First-principles data

Q: What does r2SCAN+U give for Sr3YFe2O9 [P-3m1] (remark: metallic, and in good metals electrons carry most of the heat)?
A: The ratio of bulk to shear moduli (K/G) is 1.89, the longitudinal acoustic velocity is 6.52 km s⁻¹, the speed of sound (transverse waves) is 3.63 km s⁻¹, the average sound velocity is 4.04 km s⁻¹, the Θ_D is 517 K and the κ_min is 1.4 W/mK.

Task: estimate the r²SCAN result for Ca2NNbO3 [Cmc2_1].
Answer: average Ca Bader charge 1.57 e, average Nb Bader charge 2.61 e, average O Bader charge -1.38 e and average N Bader charge -1.60 e